Computed values

Q: What does SCAN+rVV10 give for a nanosheet of ordered InSe0.75S0.25 [Pm, no. 6] (1L) (remark: doubtful: it includes the strain energy of another functional's geometry)?
A: The formation enthalpy is -0.59 eV per atom.

Q: What does DFT (PBEsol) give for Sc5BiSb3Te [Cmcm]?
A: The formation enthalpy is -0.98 eV per atom.

Task: estimate the MACE-MPA-0 (machine-learned potential) result for AuAgCo4Zr6 [I4/mmm, no. 139].
Answer: formation enthalpy -0.28 eV per atom

Task: estimate the HSE06 hybrid DFT result for Bi2Sr2Ba2S [I4/mmm, no. 139].
Answer: formation enthalpy -1.44 eV per atom

Q: What does SevenNet-0+D3(BJ) (machine-learned potential) give for Ag3K3Sb2 [R-3m, no. 166]?
A: The formation enthalpy is -0.33 eV per atom.

Q: What does optB88-vdW give for SnPb4Se5S [C2/m] (remark: doubtful: it includes the strain energy of another functional's geometry)?
A: The formation enthalpy is -0.47 eV per atom.

Task: estimate the DFT (PBEsol) result for Ga3InZn2Mg12 [P-6, no. 174].
Answer: formation enthalpy -0.11 eV per atom

Q: What does MACE-MPA-0 (machine-learned potential) give for Nb2Mn3Ge [P63/mmc]?
A: The formation enthalpy is -0.32 eV per atom.

Task: estimate the optB88-vdW result for Ge2BiSb3Te8 [Pm, no. 6] (remark: doubtful: it includes the strain energy of another functional's geometry).
Answer: formation enthalpy -0.13 eV per atom

Task: estimate the MS-B86bl result for MgLaNi2Si2 [P-3m1] (remark: doubtful: it includes the strain energy of another functional's geometry).
Answer: formation enthalpy -0.58 eV per atom

Task: estimate the r2SCAN meta-GGA result for Fe2TiZr3As3 [Amm2, no. 38].
Answer: formation enthalpy -0.86 eV per atom

Q: What does DFT (PBEsol) give for SnBi12O20 [I23, no. 197]?
A: The formation enthalpy is -1.28 eV per atom.

Task: estimate the DFT (PBEsol) result for Mo4Pd5Pt3 [C2].
Answer: formation enthalpy -0.25 eV per atom

Task: estimate the DFT (PBEsol) result for AlNiTi2 [I4/mmm, no. 139].
Answer: formation enthalpy -0.43 eV per atom

Task: estimate the AM05 result for Ga2V8C3N3 [P-3m1, no. 164] (remark: doubtful: it includes the strain energy of another functional's geometry).
Answer: formation enthalpy -0.80 eV per atom

Q: What does MS0 give for Cu4ZrLi [F-43m, no. 216]?
A: The formation enthalpy is -0.16 eV per atom.